First-principles data

With HSE06 ΔSCF on r2SCAN+rVV10 geometries, we obtain for a C atom (in C9H17N2Zr; bonded to 3 H and N; one of 4 alike) of the adsorbed product of the step O-H* + ZrCp(NMe2)3 → O-Zr(C5H5)(NMe2)2* + HNMe2 on hydroxylated β-Ga2O3(010) (5.8 terminal OH/nm², 5.8 bridging OH/nm²) (at a coverage of 0.73/nm²) (remark: its lab check passed, but had no case like this; the product may have lower forms) a core-level C 1s binding energy (from the vacuum level of the adsorbate-free surface, calibrated to one measured line) of 290.37 eV.
With PBEsol ΔSCF on r2SCAN+rVV10 geometries, we obtain for a C atom (bonded to O and Co, and to O of the surface) of intact adsorbed CoCp(CO)2 on clean m-HfO2(-111) (at a coverage of 0.76/nm²) (remark: its lab check passed, but had no case like this; less sure, as electrons probably drifted into a level that the hole pulls down) a core-level C 1s binding energy (from the vacuum level of the adsorbate-free surface, calibrated to one measured line) of 292.17 eV.
Calculations on a C atom (bonded to 3 H and C; one of 6 alike) of intact adsorbed Mo(NtBu)2(NMe2)2 on non-crystalline Al2O3 carrying 7.2 OH per nm² of surface (at a coverage of 0.45/nm²) with r2SCAN ΔSCF on r2SCAN+rVV10 geometries (remark: its lab check passed, but had no case like this; one small patch, and a learned potential made the glass; the surface is metastable, as it has a lower form; at best metastable, as a reacted form is lower; a bond of the surface opens) yield a core-level C 1s binding energy (from the vacuum level of the adsorbate-free surface, calibrated to one measured line) of 290.22 eV.
Calculations on a C atom (in C4H12NSi; bonded to 2 H, N and C; one of 2 alike) of the adsorbed product of the step SiH2(NEt2)2 → SiH2(NEt2)* + NEt2* on bare Ge(100), with buckled dimers (p(2×2)) (coverage 0.78 per nm²) with r2SCAN ΔSCF on r2SCAN+rVV10 geometries (remark: its lab check passed, but had no case like this; the product may have lower forms) yield a core-level C 1s binding energy (from the vacuum level of the adsorbate-free surface, calibrated to one measured line) of 290.30 eV.
Calculations on a C atom (in C6H12NSi2; bonded to H and Si, and to 3 Ti of the surface; one of 3 alike) of reacted SiMe3(NHSiMe3) (split into C6H12NSi2 (on Ti) and 7 × H (on Ti)) on bare (0001)-oriented titanium surface (at a coverage of 0.84/nm²) with r2SCAN ΔSCF on r2SCAN+rVV10 geometries (remark: its lab check passed, but had no case like this; other products may be lower) yield a core-level C 1s binding energy (from the Fermi level, calibrated to one measured line) of 282.24 eV.
Calculations on a C atom (bonded to 3 F and C; one of 2 alike) of intact adsorbed hexafluoroacetylacetone (enol) on bare hexagonal La2O3(0001) (coverage 0.83 per nm²) with PBEsol ΔSCF on r2SCAN+rVV10 geometries (remark: its lab check passed, but had no case like this; a little less sure, as it converged slowly) yield a core-level C 1s binding energy (from the vacuum level of the adsorbate-free surface, calibrated to one measured line) of 296.54 eV.
With HSE06 ΔSCF on r2SCAN+rVV10 geometries, we obtain for a C atom (in C6H18HfN3; bonded to 3 H and N; one of 6 alike) of the adsorbed product of the step C-H* + Hf(NMe2)4 → C-Hf(NMe2)3* + HNMe2 on fully H-terminated diamond(111), one H per top-layer C (at a coverage of 1.14/nm²) (remark: its lab check passed, but had no case like this; the product may have lower forms) a core-level C 1s binding energy (from the vacuum level of the adsorbate-free surface, calibrated to one measured line) of 290.33 eV and a core-level C 1s binding-energy shift (relative to the substrate's own line) of 2.10 eV.
Calculations on a C atom (bonded to 3 H and N; one of 6 alike) of intact adsorbed ZrCp(NMe2)3 on hydroxylated monoclinic ZrO2(-111), with 4.5 bridging OH per nm² (coverage 0.75 per nm²) with r2SCAN ΔSCF on r2SCAN+rVV10 geometries (remark: its lab check passed, but had no case like this; partly dissociated, with a bond stretched by over 18%; a bond of the surface opens) yield a core-level C 1s binding energy (from the vacuum level of the adsorbate-free surface, calibrated to one measured line) of 289.67 eV.
Calculations on a C atom (in C5H2F6O2; bonded to 2 C and O) of reacted hexafluoroacetylacetone (enol) (inserted into a surface Si-Si bond) on silicon (100) surface (2×1) whose dimers each carry one hydrogen atom and one NH2 group, with all the groups on the same side of the row (at a coverage of 0.85/nm²) with HSE06 ΔSCF on r2SCAN+rVV10 geometries (remark: its lab check passed, but had no case like this; other products may be lower; less sure, as electrons probably drifted into a level that the hole pulls down) yield a core-level C 1s binding energy (from the vacuum level of the adsorbate-free surface, calibrated to one measured line) of 291.23 eV.
Calculations on a C atom (in C6H16HfN2O; bonded to 3 H and N; one of 2 alike) of the adsorbed product of the step O-Hf(NEtMe)3* + O → O-HfO(NEtMe)2* + NEtMe (earlier: Hf(NEtMe)4 binds at O-H and loses NEtMe as HNEtMe) on (101) face of alpha-cristobalite SiO2 carrying 4.9 hydroxyls per square nanometre as single silanols (at a coverage of 0.61/nm²) with r2SCAN ΔSCF on r2SCAN+rVV10 geometries (remark: its lab check passed, but had no case like this; the product may have lower forms) yield a core-level C 1s binding energy (from the vacuum level of the adsorbate-free surface, calibrated to one measured line) of 291.29 eV.
With r2SCAN ΔSCF on r2SCAN+rVV10 geometries, we obtain for a C atom (bonded to 3 H and N; one of 8 alike) of intact adsorbed Zr(NMe2)4 on clean (110)-oriented GaAs surface (at a coverage of 0.74/nm²) (remark: its lab check passed, but had no case like this) a core-level C 1s binding energy (from the vacuum level of the adsorbate-free surface, calibrated to one measured line) of 291.08 eV.
With r2SCAN ΔSCF on r2SCAN+rVV10 geometries, we obtain for a C atom (bonded to 2 H, O and C; one of 4 alike) of intact adsorbed Si(OEt)4 on bare C54-TiSi2(001) (coverage 0.64 per nm²) (remark: its lab check passed, but had no case like this; the thin slab distorts; the surface is metastable, as it has a lower form) a core-level C 1s binding energy (from the Fermi level, calibrated to one measured line) of 286.64 eV.
With PBEsol ΔSCF on r2SCAN+rVV10 geometries, we obtain for a C atom (in C4H12NSi; bonded to 3 H and Si) of reacted SiMe2(NMe2)2 (split into C4H12NSi (on Ta) and C2H6N (on Ta)) on bare θ-TaN(0001), ending in Ta (at a coverage of 1.12/nm²) (remark: its lab check passed, but had no case like this; the surface is metastable, as it has a lower form; other products may be lower; the hole is probably overscreened in this small cell) a core-level C 1s binding energy (from the Fermi level, calibrated to one measured line) of 284.48 eV.
With RPBE ΔSCF on r2SCAN+rVV10 geometries, we obtain for a C atom (bonded to H, 2 C and Pt) of intact adsorbed Pt(MeCp)Me3 on Ru(0001), with a quarter layer of O in hcp hollows (2×2) (coverage 0.99 per nm²) (remark: its lab check passed, but had no case like this; partly dissociated, with a bond stretched by over 18%) a core-level C 1s binding energy (from the Fermi level, calibrated to one measured line) of 283.65 eV.
Calculations on a C atom (in C9H21O3Ti; bonded to H, O and 2 C; one of 3 alike) of the adsorbed product of the step Ti(OiPr)4 → Ti(OiPr)3* + OiPr* on bare TiN(100) (coverage 0.86 per nm²) with PBEsol ΔSCF on r2SCAN+rVV10 geometries (remark: its lab check passed, but had no case like this; not fully relaxed in its magnetic state; the product may have lower forms; the hole is probably overscreened in this small cell) yield a core-level C 1s binding energy (from the Fermi level, calibrated to one measured line) of 287.66 eV.
Calculations on a C atom (in CH3; bonded to 3 H, and to Al of the surface) of the adsorbed product of the step AlMe3 → AlMe2* + Me* on bare Al(111) (coverage 0.91 per nm²) with r2SCAN ΔSCF on r2SCAN+rVV10 geometries (remark: its lab check passed, but had no case like this; the product may have lower forms) yield a core-level C 1s binding energy (from the Fermi level, calibrated to one measured line) of 283.09 eV.